DFT results

Compound  Symmetry  Case  Method  Remark  net magnetic moment μ [μ_B/atom]
AlTiPr2O6  R-3, rhombohedral  uniaxial strain ∥ [0001]: +1%, transverse dimensions constant  PBE  -  0.5
CoCs3Br5  I4/mcm, tetragonal  -  TPSS  -  0.3
Ti2MnCdO6  R3, rhombohedral  -  RPBE  -  0.5
PbVO3  P4mm  -  PBE  -  0.2
spinel Co2MgO4  -  -  PBE+U  -  0.0
V2Sr4CO9  Imm2, orthorhombic  -  PBE+U  -  0.2
Cu2Pt3Co  P3m1, trigonal  (11-20) plane strained biaxially by -4.5%  revPBE  -  0.4
Fe5B3O9F  Cm, monoclinic  -  r2SCAN  -  0.2
InFe2GaO6  P-3m1  -  PBE  -  0.8
TiY3O6  P-62m, hexagonal  -  r2SCAN  -  0.1
FeSb  Cmcm, orthorhombic  (001) plane strained biaxially by -2.4%  PBEsol  -  0.0
SnVSe4  -  ultrathin sheet  PBEsol  doubtful  0.1
RuNbSr2O6  I4/m, tetragonal  -  PBEsol  -  0.1
Ni4SiGeO8  F-43m, cubic  (001) plane strained biaxially by -4.5%  LDA  -  0.6
NbHf4CrN6  P-3m1, trigonal  ε_[0001] = +1.2%, uniaxial  PBEsol  -  0.1
Fe5Y  P6/mmm, hexagonal  (0001) plane strained biaxially by -3%  PBEsol  -  1.4